Simulation summary

crystal, space group, case, method, "C–Si separation averaged over 3 neighbours of the defect's carbon atom (64-site supercell, single-k-point sampling) [Å]"
diamond cubic Si, "Fd-3m, cubic", "Pt substitutional next to C at an interstitial site, Cs-symmetric defect, net charge +1", RPBE at r2SCAN's lattice, 1.829